DFT results

Formula & Symmetry & Case & Functional & Calculated VBM–CBM gap [eV] & observed \\
\hline
potassium sodium ruthenium oxide (KNaRu$_{2}$O$_{6}$) & P4/mmm & - & HSE06 hybrid DFT & 1.48 & - \\
lonsdaleite germanium & - & - & HSE06 hybrid DFT & 0.39 & - \\
AuAlTeO6 & C2/m & no spin & r2SCAN meta-GGA & 1.05 & - \\
Ta2O5 & I41/amd & no spin & r²SCAN+rVV10 & 2.81 & Ta2O5 (phase not stated): band gap = 4.0 eV (n-type) \\
Mn$_{3}$Ir intermetallic & Cmcm & - & r2SCAN meta-GGA & 0.00 & Mn3Ir (L12 (AuCu3 type), Pm-3m): band gap = 0 eV (metallic, no gap) \\
thallium lanthanum oxide (TlLaO$_{3}$) & Pnma & - & QSGW & 2.84 & - \\
cadmium zinc telluride (Cd$_{3}$ZnTe$_{4}$) & P-43m & - & r²SCAN+rVV10 & 1.29 & - \\
cesium lithium manganese sulfide (CsLiMnS$_{2}$) & I-4m2 & - & HSE06 hybrid DFT & 3.52 & - \\
CsEuYF7 & Cm & - & r²SCAN+rVV10 & 0.73 & - \\
Ni5O8 & R-3m & - & r²SCAN+U & 0.94 & - \\
CoCu2As4 & P2/c & no spin & r²SCAN+rVV10 & 0.00 & - \\
W2O5I2 & C2/m & - & r²SCANh & 1.08 & - \\
Mg3Ta2N4 & C2/m & - & r2SCAN meta-GGA & 0.00 & - \\
HfPtTeSe$_{6}$ & P-3m1 & - & r²SCAN+rVV10 & 0.00 & - \\
RhAg$_{2}$SiSe$_{5}$ & P2$_{1}$/m & - & HSE06+D3 & 1.58 & - \\
triclinic CsYSn4S10 & P-1, no. 2 & - & HSE06 hybrid DFT & 2.50 & - \\
zirconium chromium silicide (Zr$_{8}$Cr$_{7}$Si$_{15}$) & C2 & - & r2SCAN meta-GGA & 0.00 & - \\
SrF2 & P4/nmm & - & HSE06 hybrid DFT & 8.73 & - \\
AlAsF6 & R-3 & - & HSE06 hybrid DFT & 6.48 & - \\
gold aluminum silicide (AuAlSi$_{2}$) & P4/nmm & - & r2SCAN meta-GGA & 0.00 & - \\
platinum titanium oxide (PtTi$_{2}$O$_{6}$) & P2$_{1}$/c & - & r2SCAN meta-GGA & 1.55 & - \\
ytterbium protactinium oxide (YbPaO$_{3}$) & Pnma & - & r2SCAN meta-GGA & 0.48 & - \\
Zr$_{2}$Y$_{2}$O$_{2}$N$_{2}$I$_{3}$F & Pmmn & - & an optimally tuned hybrid with spin-orbit coupling & 3.24 & - \\
CO2 & Pa-3 & - & HSE06 hybrid DFT & 8.63 & - \\